First-principles data

r2SCAN+rVV10 predicts that PdGeSe4 (space group P2/m, #10) has a bulk modulus of 36 GPa.

DFT-r2SCAN predicts that Zn3PdY2 (space group Pmm2, #25) has an interband ε2 (0.5 eV) of 107, an interband ε2 (0.75 eV) of 68, an interband ε2 (1 eV) of 39, an interband ε2 (1.25 eV) of 24, an interband ε2 (1.5 eV) of 17 and an interband ε2 (2 eV) of 11.

DFT-r2SCAN gives Ir4FeV5 (space group P4/mmm, #123) a magnetisation of 0.005 T and a spin polarisation at Fermi level of 15 %.

r2SCAN+U predicts that RhCoY2O6 (space group P21/c, #14) has an electrons per atom (filled shells, Y 4d) of 1.2, a band centre from the valence band top (filled shells, Y 4d) of -4.08 eV, an electrons per atom (filled shells, Co 3d) of 7.2, a band centre from the valence band top (filled shells, Co 3d) of -2.90 eV, an electrons per atom (filled shells, Rh 4d) of 7.3 and a band centre from the valence band top (filled shells, Rh 4d) of -2.51 eV.

r2SCAN+U gives PtFeBa2O6 (space group R-3m, #166) a states at the Fermi level per eV per atom of its element (Ba 5d) of 0.048, a states at the Fermi level per eV per atom of its element (Fe 3d) of 0.067, a states at the Fermi level per eV per atom of its element (Pt 5d) of 1.08 and a states at the Fermi level per eV per atom of its element (O 2p) of 0.32.

DFT-r2SCAN gives IrCa2C (space group P4/mmm, #123) a mean Bader charge (Ca) of 1.28 e, a mean Bader charge (Ir) of -1.19 e and a mean Bader charge (C) of -1.37 e.

DFT-r2SCAN gives Ag2La3 (space group I4/mmm, #139) a bulk modulus of 39 GPa.

r2SCAN+SOC gives Pd9Mn7 (space group I4/mmm, #139) a magnetic anisotropy constant of -0.75 MJ/m³, a magnetic anisotropy energy of -0.16 meV per magnetic atom and a spin magnetisation of 0.22 T.

DFT-r2SCAN gives AlFeMnCr (space group R3m, #160) an elastic constant (C11) of 244 GPa, an elastic constant (C12) of 57.3 GPa, an elastic constant (C13) of 9.1 GPa, an elastic constant (C33) of 294 GPa, an elastic constant (C44) of 44.0 GPa and an elastic constant (C14) of 43.8 GPa.

r2SCAN+SOC predicts that ReK2CsO4 (space group I-4, #82) has a valence spin splitting of 22 meV and a conduction spin splitting of 50 meV.

r2SCAN+rVV10 gives NpY2Na2S6 (space group C2/m, #12) a nearest neighbours (Np–S) of 2.68 Å, a nearest neighbours (Y–S) of 2.73 Å and a nearest neighbours (Na–S) of 2.89 Å.

DFT-r2SCAN gives PdIrLa2 (space group P21/m, #11) (remark: metallic, and in good metals electrons carry most of the heat) a bulk over shear modulus of 3.61, a longitudinal sound speed of 3.36 km/s, a transverse sound speed of 1.51 km/s, a mean sound speed of 1.70 km/s, a Debye temperature of 174 K and a minimum lattice thermal conductivity of 0.42 W/(m K).

r2SCAN+U+rVV10 shifted to the HSE06 gap gives Na2TlVCl6 (space group P1) a refractive index at long wavelengths of 1.82, an electronic permittivity of 3.30, a refractive index at 589 nm of 1.87, a birefringence at long wavelengths of 0.019, a birefringence at 589 nm of 0.033 and an onset of direct absorption at 1 per μm of 2.73 eV.

DFT-r2SCAN gives Sn3Sc (space group Cmcm, #63) an interband ε2 (0.5 eV) of 73, an interband ε2 (0.75 eV) of 64, an interband ε2 (1 eV) of 57, an interband ε2 (1.25 eV) of 50, an interband ε2 (1.5 eV) of 40 and an interband ε2 (2 eV) of 28.

r2SCAN+rVV10 predicts that C12H25NO13 (space group P1) has a mean Bader basin volume (C) of 5.9 Å³, a mean Bader basin volume (H) of 3.9 Å³, a mean Bader basin volume (O) of 15.4 Å³ and a mean Bader basin volume (N) of 17.5 Å³.

r2SCAN+rVV10 gives Ta2CuSe5 (space group Cmcm, #63) a nearest neighbours (Cu–Se) of 2.35 Å and a nearest neighbours (Ta–Se) of 2.57 Å.

r2SCAN+rVV10 predicts that Ir2CsSb2 (space group I4/mmm, #139) has a nearest neighbours (Ir–Sb) of 2.59 Å and a nearest neighbours (Cs–Sb) of 3.79 Å.

r2SCAN shifted to the HSE06 gap gives MgCuBi2Ba2F14 (space group C2/c, #15) an onset of direct absorption at 1 per μm of 7.26 eV, a calculated onset above band gap of 2.49 eV, an onset of direct absorption at 10 per μm of 8.10 eV, a direct absorption at 589 nm of 0.00 per μm and an efficiency of an ideal solar cell 0.5 μm thick by direct absorption of 0.0 %.

DFT-r2SCAN predicts that Sn2Au3Pd4 (space group C2/m, #12) has an elastic constant (C44) of 45.9 GPa, an elastic constant (C55) of 29.8 GPa, an elastic constant (C66) of 51.6 GPa, an elastic constant (C15) of 10.3 GPa, an elastic constant (C25) of -6.2 GPa and an elastic constant (C35) of -10.2 GPa.

DFT-r2SCAN predicts that SnGe2O6 (space group C2/c) has an electrons per atom (filled shells, Sn 5s) of 0.6, a band centre from the valence band top (filled shells, Sn 5s) of -6.68 eV, an electrons per atom (filled shells, Sn 5p) of 0.9, a band centre from the valence band top (filled shells, Sn 5p) of -3.94 eV, an electrons per atom (filled shells, Ge 4s) of 0.5 and a band centre from the valence band top (filled shells, Ge 4s) of -7.34 eV.

DFT-r2SCAN gives NaYSe2O6 (space group Pna21, #33) a field gradient Vzz (Na) of 1.02 ×10²¹ V/m², a field gradient's asymmetry (Na) of 0.69, a quadrupole coupling size (Na) of 2.57 MHz, a highest NQR line (Na) of 1.38 MHz, a field gradient Vzz (Y) of -3.77 ×10²¹ V/m² and a field gradient's asymmetry (Y) of 0.93.

DFT-r2SCAN predicts that Cu4PtPd (space group Cmcm, #63) has an electrons per atom (filled shells, Pd 4d) of 9.5, a band centre from the Fermi level (filled shells, Pd 4d) of -2.80 eV, an electrons per atom (filled shells, Pt 5d) of 9.3, a band centre from the Fermi level (filled shells, Pt 5d) of -3.04 eV, an electrons per atom (filled shells, Cu 3d) of 9.8 and a band centre from the Fermi level (filled shells, Cu 3d) of -2.43 eV.

r2SCAN+U+rVV10 predicts that MoRbCl6 (space group Cm, #8) has a bulk over shear modulus of 2.41, a longitudinal sound speed of 2.70 km/s, a transverse sound speed of 1.40 km/s, a mean sound speed of 1.56 km/s, a Debye temperature of 151 K and a minimum lattice thermal conductivity of 0.32 W/(m K).

DFT-r2SCAN predicts that Cu4MgCa (space group F-43m, #216) has an electrons per atom (filled shells, Cu 3d) of 9.8 and a band centre from the Fermi level (filled shells, Cu 3d) of -3.06 eV.